Simulation summary

Q: What does DFT (r2SCAN) give for Rb<sub>2</sub>BeH<sub>4</sub> (space group Pnma)?
A: The nearest neighbours (Be–H) is 1.46 Å and the nearest neighbours (Rb–H) is 2.86 Å.

Task: estimate the DFT (r2SCAN) result for Ba<sub>2</sub>CuF<sub>6</sub> (space group I4/mmm).
Answer: field gradient Vzz (Ba) 0.85 ×10²¹ V/m², field gradient's asymmetry (Ba) 0.05, quadrupole coupling size (Ba) 4.87 MHz, highest NQR line (Ba) 2.44 MHz, field gradient Vzz (Cu) 21.4 ×10²¹ V/m² and field gradient's asymmetry (Cu) 0.09

Q: What does r²SCAN+U give for Fe<sub>2</sub>OF<sub>3</sub> (space group Amm2)?
A: The net moment is 0.17 μB/atom.

Q: What does hybrid DFT (HSE06) give for wurtzite-derived orthorhombic zinc tin nitride (space group Pna2<sub>1</sub>)?
A: The calculated band gap is 1.34 eV.